Simulation summary

Crystal; Space group; System; Method; Result
CaSnTeO6; P312; -; PBEsol; volume 13.5 Å^3/atom
BaIn2O4; I4/mmm; on the lattice of SrIn2O4; r²SCAN+D3(BJ); "avg. NN distance rNN 2.098 Å; Ba-site bond length averaged over the 8 nearest neighbours 2.668 Å"